According to TASK on r2SCAN geometries, MgZnO2, Pmc2₁ phase, with 12.5% of Mg replaced by W (2.6 × 10^21 cm^-3) (ordered-alloy model without spin-orbit coupling, periodic arrangement of neutral dopant atoms, undoped bulk r2SCAN cell dimensions) (remark: not checked against measurements; the host is distorted throughout the cell) has a calculated average minority-spin in-gap impurity band energy relative to the VBM of 2.45 eV, a calculated offset from the valence band maximum to the lower edge of the minority-spin in-gap dopant band of 2.12 eV, a calculated top of the spin-down (minority) in-gap impurity band, referenced to the valence band top of 2.58 eV, an occupation of the minority-spin impurity band in the band gap of 100 %, a W-projected weight of the in-gap impurity band (minority spin) of 21 % and a contribution of the atoms neighboring W to the minority-spin in-gap impurity band of 14 %.